Computed values

Crystal & Space group & Theory & Result \\
\hline
Cu3CrF12 & P21/c, monoclinic & r²SCAN+U & volume 11 Å³ per atom \\
Ba2RuO6 & Fm-3m, cubic & GGA-PBE & formation energy -1.7 eV per atom \\